| formula | space group | system | method | remark | result |
|---|---|---|---|---|---|
| the gas-phase reaction SiI3CH2CHCH2 → CH2CHCH2 + SiI3 | - | - | CCSD(T)//PBE0-D3(BJ) | not checked against measurements; the program warned about an electronic state | heat of reaction, ΔH, at 298 K 293.9 kJ mol⁻¹ |
| interstitial O in amorphous In-Ga-Zn oxide (In:Ga:Zn = 3:1:1) | - | at a site where it rests at charge 0 as a peroxide ion, with O bonded to Ga at 1.97 Å, In at 2.19 Å, and O bonded to Zn at 2.01 Å, In at 2.20 Å, Fermi level at the conduction band minimum, against ½O2 | DD-PBE0 | a learned potential made the glass; not checked against measurements, and a related check on crystals missed; a single hole may be bound too weakly; one site in one model; a lower form of another sort isn't counted | ΔEf (charge -1) 0.87 eV |
| methylated amorphous SiO2 (a model of SiOCH), with 2.8 Si-CH3 and 1.4 OH per nm², carrying the product of O-H* + Ru(PhEt)(Et-chd) → O-Ru(PhEt)(Et-chd·H)* | - | H2 adsorbed, 1.45 nm² cell, gas at 10 Pa | transition-state theory on optB88-vdW//r2SCAN+rVV10 | not checked against measurements; one patch of a glass that a learned potential made; the slab may have a lower form | log10(equilibrium coverage) of the molecularly adsorbed species at 250 °C, as a fraction of sites and with reactions neglected -6.5 |
| diamond cubic elemental silicon | - | complex of an interstitial H atom and a substitutional Ag impurity, total spin moment of 1 μB in the +1 charge state and 2 μB in the 0 charge state | HISS | the spin is unsure; from an extrapolated curve; such barriers missed their lab check, and real ones can be far lower | classical hole capture barrier at charge 0 from the configuration coordinate diagram 0.05 eV |
| reduced-density amorphous InGaZnO₄ (ρ = 5.24 g cm⁻³) | - | O atom (of a hydroxyl; neighbours Zn at 2.11 Å (which has 4 O), In at 2.28 Å (6 O), In at 2.37 Å (6 O); H at 0.975 Å; 0.97 Å from the defect) at interstitial H (charge +1; as a hydroxyl; nearest metals Zn at 2.5 Å, Zn at 2.5 Å, In at 2.8 Å, In at 2.8 Å and Ga at 2.9 Å) | LAK ΔSCF on r2SCAN geometries | a learned potential made the glass; includes a lasting rearrangement of the glass; without the cell's charged background, about 0.2 eV higher per unit of positive charge | XPS chemical shift ΔEb of the O 1s level relative to its mean in the defect-free film 1.62 eV |
| CH₃CH* + O* -> CH₂CH* + OH* on Pt (111) | - | - | rev-vdW-DF2 | this method missed its lab check | transition-state energy relative to the separately adsorbed reactants 1.09 eV |
| reaction dmap* + NH3* → Hdmap* + NH2* on Ni(111) | - | Hdmap: 1-dimethylamino-2-propanol, dmap: 1-dimethylamino-2-propoxide | harmonic transition-state theory on optB88-vdW//rev-vdW-DF2 | the same calculation in rev-vdW-DF2 missed its lab check on barriers | log10 of the forward rate constant in site⁻¹ s⁻¹ at 200 °C and unit coverages 0.3; log10 of the forward rate constant in site⁻¹ s⁻¹ at 300 °C and unit coverages 2.3; log10 of the forward rate constant in site⁻¹ s⁻¹ at 400 °C and unit coverages 3.7; base-10 logarithm of the per-site reverse rate constant in s⁻¹ at 300 °C and unit coverages 9.5 |
| hafnium zirconate (HfZrO₄) | No. 7 | complex of a missing O atom and an Al atom occupying a Hf lattice site, polar orthorhombic phase, Hf and Zr in alternate (001) planes, charge +1, on the O site with 2 Hf at 2.04 to 2.13 Å and 1 Zr at 2.17 Å, atom: Zr with 6 O at 2.01 to 2.18 Å, 2.4 Å from the defect | r²SCAN | - | net Bader charge on Zr in the ground state 2.63 e; Bader charge difference Δq of Zr (defective minus pristine crystal) -0.04 e |